Simulation summary

We ran r2SCAN meta-GGA on La$_{3}$GaO$_{6}$ (space group Cmc2$_{1}$, orthorhombic) and found that its density ρ is 6.12 g/cc, its ΔE vs. competing phases is -6 meV/atom and its cohesive energy is 6.51 eV per atom.

We ran r²SCAN+rVV10 on Bi(0001)/1L-Bi$_{2}$Te$_{3}$ and found that its unrelaxed separation energy per unit area is 0.433 J m-2, its interface distance d is 2.63 Å, its contact work function is 3.94 eV and its vacuum level with the sheet relative to that without it is 0.326 eV.